Calculated properties

## CsKCdO$_2$ in No. 12
MACE-MPA-0 (machine-learned potential) results
incompressibility: 22 GPa

## NbMo$_5$ in No. 123
WC results
density of states N(E) averaged over approximately E$_F$ ± 0.2 eV: 0.572 states/eV per atom